Calculated properties

According to HSE06 hybrid DFT, Cl on O's site in amorphous La2Si2O7 (remark: this method failed its lab check; a learned potential made the glass; the carrier often lies away from the defect) has a σ[ε(+1/0)] over sites, level referenced to the VBM of 0.27 eV, a σ[ε(0/-1)] over sites, level referenced to the VBM of 1.02 eV and a σ[ε(+1/-1)] over sites, level referenced to the VBM of 0.55 eV.
According to r2SCAN+rVV10, a-Ta₀.₈Bi₀.₂O₂.₃ (remark: a learned potential made the glass) has a density of 7.81 g/cm³.
At the r2SCAN+rVV10 level, amorphous Hf85Ti15 oxide (remark: a learned potential made the glass) shows a constant-volume specific heat (harmonic approximation, 100 K) of 0.121 J/(g K), a constant-volume specific heat (harmonic approximation, 150 K) of 0.183 J/(g K), a constant-volume specific heat (harmonic approximation, 200 K) of 0.231 J/(g K), a constant-volume specific heat (harmonic approximation, 250 K) of 0.268 J/(g K), a constant-volume specific heat (harmonic approximation, 300 K) of 0.295 J/(g K) and a constant-volume specific heat (harmonic approximation, 400 K) of 0.330 J/(g K).
At the r2SCAN+rVV10 level, a-Zr₀.₅₄Hf₀.₄₆Ox (remark: a learned potential made the glass; this method failed its lab check; its conductivities tend to be low) shows an Allen–Feldman κ at 100 K of 0.415 W/(m K), an Allen–Feldman κ at 150 K of 0.590 W/(m K), an Allen–Feldman κ at 200 K of 0.720 W/(m K), an Allen–Feldman κ at 250 K of 0.813 W/(m K), an Allen–Feldman κ at 400 K of 0.961 W/(m K) and an Allen–Feldman κ at 500 K of 1.01 W/(m K).